| Compound | Symmetry | System | Functional | Remark | Result |
|---|---|---|---|---|---|
| dissociation of adsorbed HCOOH into adsorbed HCOO and H on CH₂CHCH₂-precovered Ir(211) (1.8 CH₂CHCH₂ per nm²) | - | in-plane cell area 1.09 nm² | rev-vdW-DF2 | not checked against measurements | reaction energy with each species adsorbed separately -1.14 eV |
| α-quartz SiO2 | P3221 | Ga on Si's site next to interstitial Na, in its lowest form at each charge | r2SCAN meta-GGA | not checked against measurements | Ω_rel at q = 0 25.9 Å³; slope of the defect formation energy versus biaxial strain in the (001) plane (tensile positive) for charge state 0 -139 meV/%; minimum ∂E_form/∂ε over orientations, uniaxial tension along [100] with lateral relaxation, charge state 0 -90 meV/%; strain derivative of the defect formation energy for uniaxial stress along [100] (tensile strain positive), charge state 0, maximum over defect orientations -38 meV/% |